Computed values

Formula; Space group; Method; ΔEf [eV per atom]
BaPbHf2O6; Amm2; vdW-DF-cx; -3.30